Calculated properties

## Sc (P6/mmm)
PBEsol results
bulk modulus B_0: 56 GPa
experimental value: Sc (α, hcp, P63/mmc): bulk modulus 56.7 GPa (300 K)

## barium gallium vanadium oxide (Ba2GaVO6) (Fm-3m)
PBE+U results
maximum local spin moment: 0.000 μ_B

## Na-Mg-Nd-Hg compound NaMgNdHg (F-43m)
MS2 results
remark: not the ground state
density of states within about 0.2 eV of the Fermi energy: 2.023 states/eV per atom
average Fermi velocity: 1.501 10⁵ m/s
spin polarisation of the electronic states near the Fermi level: 51.60 %
maximum local spin moment: 3.218 μ_B

## SnSi3O8 (C2/m), -2% biaxial strain in the (010) plane
r²SCAN results
theoretical energy band gap: 4.53 eV